formula	space group	system	theory	result
Ca2Pb4Te2Se3S	Pmmm	-	LAK	conduction-band effective mass 0.26 m₀
MgFeF4	C2/c, no. 15	substitutional O impurity at the F site (next to 1 Fe and 2 Mg), 1-in-16 replacement	GGA-PBEsol	substitutional energy 1.01 eV
Ir2CuPd	F222, no. 22	-	r2SCAN+SOC	mean atomic volume 13.7 Å³/atom
MgHg4SeTe4	Imm2	(010) surface, 6.8 Å film	HSE	conduction band minimum below the vacuum level 4.08 eV
Ca4AuBi3	P4/mmm, no. 123	-	r²SCAN	lattice parameter a 5.317 Å; unit-cell edge length c 8.222 Å
CuAuSn(110) surface	F-43m, no. 216	slab thickness = 4.3 Å	r2SCAN+SOC	workfunction 4.38 eV
ZrNiSi	Pnma, no. 62	neutral Zr-on-Ni antisite, 24-atom cell, chemical potentials of the pure elements	GGA-PBEsol	formation energy 2.57 eV
BiSb2GaTe6	P1	-	r2SCAN0	calculated largest spacing between adjacent energy levels near the Fermi level 1.359 eV; calculated electronic gap between occupied and empty levels 1.359 eV